First-principles data

## Bi1 O6 P1 Pb2 in Cmc21, No. 36
r2SCAN meta-GGA results
energy of formation: -1.8 eV/atom

## KGdRu4P4 in P4/mmm
r2SCAN meta-GGA results
energy of formation: -0.9 eV/atom

## K1 Pr1 Te2 in R-3m, No. 166
DFT (PBE) results
energy of formation: -1.4 eV/atom

## Cl6 Cr1 Ru1 in R3, No. 146
r²SCAN+U results
energy of formation: -1.1 eV/atom

## Tl2CoF5 in P4/mmm
r²SCAN+U results
energy of formation: -2.1 eV/atom

## Lu2 Ni3 Si4 Zn1 in Ibam, No. 72
DFT (PBE) results
energy of formation: -0.7 eV/atom

## PSF3 (trifluorophosphine sulfide) in Pnma, No. 62
r²SCAN+D3 results
energy of formation: -2.1 eV/atom

## Cd2 H2 Mg2 O5 in P-3m1, No. 164
r²SCAN+rVV10 results
energy of formation: -1.9 eV/atom

## Au1 La1 Te1 in Pnma, No. 62
DFT (PBE) results
energy of formation: -1.2 eV/atom

## Li2 S2 Se1 Sn1 in Cmc21, No. 36
r2SCAN meta-GGA results
energy of formation: -1.0 eV/atom

## Ge1 Pt1 S1 in Pmn21, No. 31
r2SCAN meta-GGA results
energy of formation: -0.6 eV/atom

## Ga1 O6 Pb2 Sb1 in R3, No. 146
r²SCAN+rVV10 results
energy of formation: -1.6 eV/atom